Task: estimate the r2SCAN+SOC result for WMoRuPt in Pmmm.
Answer: formation energy -0.17 eV atom⁻¹